First-principles data

crystal  case  functional  e²qQ/h (⁹¹Zr) [MHz]  asymmetry of the EFG tensor  Voronoi spin population of the atom [electrons]  local s-channel spin population (PAW-sphere projection) [electrons]  p-orbital spin population in the atom's PAW sphere [electrons]  atomic d spin population ρ_d (PAW sphere) [electrons]
monoclinic ZrO2  Si–Si complex (Si_Zr–Si_Zr), charge +1, spin 1/2, about C1 symmetry, nucleus: Zr with 7 O at 2.05 to 2.26 Å, 2.21 Å from the atom with the most spin  HSE  -42.7  0.21  -0.013  -0.002  -0.001  -0.008